Simulation summary

Within r2SCAN+U, iron dititanate in C2/c, No. 15 (temperature: 600 K) is found to have an intragranular κ_lat along the a axis (grain size 100 nm) of 2.9 W/m-K, a κ_L along b in a single 100 nm grain of 3.0 W/m-K and an intragranular κ_lat along the c axis (grain size 100 nm) of 3.5 W/m-K.

Within r2SCAN, HfO₄Zn₂ in C2/m, No. 12 (temperature: 600 K) is found to have an intragranular κ_lat along the a axis (grain size 100 nm) of 3.0 W/m-K, a κ_L along b in a single 100 nm grain of 5.6 W/m-K and an intragranular κ_lat along the c axis (grain size 100 nm) of 3.7 W/m-K.

Within r2SCAN+rVV10, chromium thiophosphate in P1̄, No. 2 (temperature: 600 K) is found to have an intragranular κ_lat along the a axis (grain size 100 nm) of 6.8 W/m-K, a κ_L along b in a single 100 nm grain of 0.59 W/m-K and an intragranular κ_lat along the c axis (grain size 100 nm) of 0.74 W/m-K.

BaGe₃O₉Sr₂ in P1̄, No. 2 (temperature: 600 K) was studied in r2SCAN, where its intragranular κ_lat along the a axis (grain size 100 nm) equals 0.93 W/m-K, its κ_L along b in a single 100 nm grain equals 0.93 W/m-K and its intragranular κ_lat along the c axis (grain size 100 nm) equals 0.97 W/m-K.

GaO₆PtTa in P4₂nm, No. 102 (temperature: 600 K) was studied in r2SCAN, where its intragranular κ_lat along the a axis (grain size 100 nm) equals 4.8 W/m-K, its κ_L along b in a single 100 nm grain equals 4.8 W/m-K and its intragranular κ_lat along the c axis (grain size 100 nm) equals 4.3 W/m-K.

Cu3TaTe2Se2 in Cmm2 (at 300 K) was studied in r2SCAN+rVV10, where its intragranular κ_lat along the a axis (grain size 100 nm) equals 2.7 W/m-K, its κ_L along b in a single 100 nm grain equals 2.4 W/m-K and its intragranular κ_lat along the c axis (grain size 100 nm) equals 2.3 W/m-K.

La₅O₁₂Y₃ in I2₁2₁2₁, No. 24 (temperature: 600 K) was studied in r2SCAN, where its intragranular κ_lat along the a axis (grain size 100 nm) equals 2.2 W/m-K, its κ_L along b in a single 100 nm grain equals 2.2 W/m-K and its intragranular κ_lat along the c axis (grain size 100 nm) equals 2.1 W/m-K.

Within r2SCAN+U, AsMgMnO₆ in P3̄1c, No. 163 (temperature: 300 K) (remark: metallic, and in good metals electrons carry most of the heat; the lattice part leaves out scattering by electrons, so may be too high) is found to have an intragranular κ_lat along the a axis (grain size 100 nm) of 7.2 W/m-K, a κ_L along b in a single 100 nm grain of 7.2 W/m-K and an intragranular κ_lat along the c axis (grain size 100 nm) of 3.3 W/m-K.